Simulation summary

At the WC level, Al2O3 [R3m] (remark: doubtful: it includes the strain energy of another functional's geometry) shows a relative energy E_rel (reference: C2/m structure) of 71.04 meV per atom.

According to RPBE, monoclinic InSc3O6 [Cm] has a direction-averaged hole mass mh (harmonic mean) of 2.835 m₀.

At the GGA-PBE level, InPbSi [P63/mmc] (at 1.5 GPa) shows a calculated bandgap energy of 0.0 eV.

At the MACE-MPA-0 (machine-learned potential) level, cubic perovskite CsMgF3 (ε_[111] = -3%, uniaxial) shows a volume of 15 A^3/atom.

According to rVV10, orthorhombic B2NAs [Imm2] has a volume of 14 A^3/atom.

According to r2SCAN+rVV10, cubic BaTaO3 [Pm-3m] has a density of states within about 0.2 eV of the Fermi energy of 0.230 states/eV per atom.

According to PET-OMat-S (machine-learned potential), C15 HfZn2 [Fd-3m] has a polycrystalline longitudinal elastic wave velocity vl of 4.361 km/s, an isotropic aggregate VS of 2.506 km/s and an elastic Debye temperature θD of 325.3 K. When it is measured, the Debye temperature is 289 K (cubic Laves phase, MgCu2 type, polycrystal, calorimetric, at 0 K, zero field).

According to PET-OMat-S (machine-learned potential), CoNi4Si10 [R-3m] has a bulk modulus of 145 GPa.